Computed values

| Compound | Case | Method | Remark | Result |
|---|---|---|---|---|
| CH₃OH* → CH₃O* + H* on Ru(0001) precovered with 0.6 cymene nm⁻² | 1.59 nm² cell, cymene: p-cymene | r²SCAN+rVV10//rev-vdW-DF2 | not checked against measurements | reaction energy (each species adsorbed separately) -0.70 eV |
| H abstraction from HCHO* forming HCO* and H* on Rh(111) functionalized with 1.9 acac per nm² | 1.57 nm² cell, acac: acetylacetonate | optB88-vdW//rev-vdW-DF2 | not checked against measurements | reaction energy (each species adsorbed separately) -0.29 eV |
| Ge(100)-(2×1), with one H on each dimer atom | etch step (*Ge)GeBr3 → *GeBr + GeBr2(g) (GeBr2 leaving; once the site has reacted with 2 HBr), 1.28 nm² cell | HSE06-D3(BJ)//r²SCAN+rVV10 | r2SCAN+rVV10 missed its lab check on desorption; may include the relief of strain in an etched pit | reaction energy (to the separated products) 1.29 eV |
| LaAlO₃ (amorphous) | reaction La-O + H2 → La-H + H-O of one molecule with one La-O bond, single 2.4 Å bond chosen for low E_TS, 7 O around the attacked La, 1 Al and 2 La around the leaving O, whose other bonds make 102° and 125° with this one | PBE0-D3(BJ) on r²SCAN+rVV10 geometries | the same calculation in r2SCAN+rVV10 missed its lab check on reaction energies; a learned potential made the glass; other bonds change too; the search is unsure in glasses with a metal | reaction energy (from the free gas and the empty glass, negative if favourable) -0.03 eV |
| GeSe₂ (amorphous) | reaction Se-Se + CH3OH → Se-OCH3 + H-Se of one molecule with one Se-Se bond, typical single bond, r = 2.35 Å, attacked Se (1 Se, 1 Ge), leaving Se (1 Se, 1 Ge, 97° to the bond) | rev-vdW-DF2 on r²SCAN+rVV10 geometries | the same calculation in r2SCAN+rVV10 missed its lab check on reaction energies; a learned potential made the glass; includes a lasting rearrangement of the glass | reaction energy (from the free gas and the empty glass, negative if favourable) 1.07 eV |
| the reaction CH3CNCH3* → CH3CNCH2* + H* on Ni/Si-terminated NiSi(010) (axes b < a < c) | - | rev-vdW-DF2 | not checked against measurements | reaction energy (each species adsorbed separately) 0.18 eV |
| reaction SiH2Cl2* → SiH2Cl* + Cl* on Si-terminated MnP-type RhSi(011) (axes b < a < c) precovered with 8.8 Cl per nm² | cell cross-section 1.58 nm^2 | rev-vdW-DF2 | not checked against measurements; the layer rearranges into a higher form than its reference, and a lower one may exist; an adsorbed state may be short-lived | reaction energy (each species adsorbed separately) -0.07 eV |
| reaction Hf(NH2)(Cp)* → Hf(Cp)* + NH2* on Hf/N-terminated HfN(100) | - | optB88-vdW//rev-vdW-DF2 | this method puts whole depositions too far uphill | reaction energy (each species adsorbed separately) 1.18 eV |
| H-covered Si₀.₅Ge₀.₅(100) surface (2×1, 1 H on each dimer atom) | etch step (*Ge)SiH3 + *Ge-H → *Ge + *Ge + SiH4(g) (SiH4 leaving, with a neighbour's H; once the site has reacted with 2 H2), at the silicon atom originally bound to hydrogen at 1.48, 1.48 and 1.49 Å and to germanium at 2.39 Å, with the 2.39 Å bond being cleaved, 1.22 nm² slab model | rev-vdW-DF2//r²SCAN+rVV10 | r2SCAN+rVV10 missed its lab check on desorption; may include the relief of strain in an etched pit; one random arrangement of the alloy | reaction energy (to the separated products) 0.77 eV; desorption energy of the gaseous product 0.28 eV |
| hydroxylated HfO₂(-111) (monoclinic) with 2.3 terminal OH, 2.3 bridging OH and 2.3 H₂O per square nanometre | reaction O-H* + MgCp2 → O-Mg(C5H5)* + CpH (first ligand exchange), periodic surface cell, 1.31 nm² | RPBE//r²SCAN+rVV10 | not checked against measurements | reaction energy (from the separated reactants to the separated products) -0.57 eV; reaction energy (from the separated reactants to the adsorbed products, before desorption) -0.29 eV; desorption energy of the gaseous product -0.27 eV |
| reaction Mo(CH2CHCH2)Cp(CO)2* + H* → MoCp(CO)2* + CH3CHCH2* on Mo(111) | - | rev-vdW-DF2 | this method puts whole depositions too far uphill | reaction energy (each species adsorbed separately) -0.34 eV |
| silicon-rich hydrogenated amorphous silicon nitride (SiN:H) with 13% H (modelled as Si52N56H16) | reaction Si-H + HCl → Si-Cl + H2 of one molecule with one Si-H bond, at one 1.48 Å bond picked as typical, with the attacked Si bonded to 1 H, 2 N and 1 Si, and the leaving H to 1 Si | rev-vdW-DF2 on r²SCAN+rVV10 geometries | the same calculation in r2SCAN+rVV10 missed its lab check on reaction energies; the glass is a bond-switching model | reaction energy (from the free gas and the empty glass, with the by-product removed to the gas, negative if favourable) -0.33 eV |